compound  case  theory  remark  result
fcc Cu(111) / fcc Ir(111) interface  lowest-energy of 3 small configurations, bottom to top, 13:12 surface-cell matching, strain up to 1.7%, close-packed rows rotated 16° between crystals, ~50% of atoms randomly swapped between the two interface planes  r²SCAN  the mixing is imposed, and needn't be stable  shortest Cu-Ir nearest-neighbor distance across the Ir-on-Cu interface 2.42 Å
Cu at the Σ3(112)[11̄0] symmetric tilt GB in fcc Ir  occupying Ir lattice sites, 5.52 solutes per nm²  r²SCAN  -  closest Cu-Ir approach 2.63 Å; minimum Cu-Cu distance 2.72 Å; q_Bader(Cu solute) 0.34 e; increase in normal expansion over the pure, solute-free grain boundary -0.11 Å